According to r2SCAN+rVV10, the band of the rock of SiH2 bonded to Cl and Si (mixed with the motion of the slab's own bonds; one mode per cell) at the reacting site after the step SiH3Cl(g) → SiH2Cl* + H* (at the two atoms of one dimer (bare Si and bare Si)) on clean Si(001)-2×1 (2.4 nm² cell) (remark: not checked against measurements; this method's intensities are noisy on Si and Ge, and weak ones by twofold or more; the product may have lower forms) has an out-of-plane IR intensity per cell of 1.7 km/mol.

At the r2SCAN+rVV10 level, the band of the antisymmetric Si-O stretch of O bonded to two Si (one mode per cell) at the reacting site before the step O-SiHCl2* + H2O → O-SiHCl(OH)* + HCl (earlier: SiHCl3 binds at O-H and loses Cl as HCl) on a-SiO2 (4.1 OH/nm²) (1.5 nm² surface cell) (remark: not checked against measurements; one small patch, and a learned potential made the glass) shows an out-of-plane IR intensity per cell of 260 km/mol.